First-principles data

PET-OMat-S (machine-learned potential) run on Al3V4 (I4/mmm) (remark: without LO-TO splitting) finished: highest optical phonon frequency at Γ = 360 cm⁻¹
DFT-PBEsol run on LaAuZn2 (R3m) (remark: without LO-TO splitting) finished: highest optical phonon frequency at Γ = 184 cm⁻¹
PET-OMAD-S (machine-learned potential) run on AsLa4NSb2 (P2/m) (remark: without LO-TO splitting) finished: highest optical phonon frequency at Γ = 288 cm⁻¹
DFT-PBEsol run on Ge3O2Se4 (P1), -2.4% equibiaxial strain in (010) (remark: without LO-TO splitting) finished: highest optical phonon frequency at Γ = 758 cm⁻¹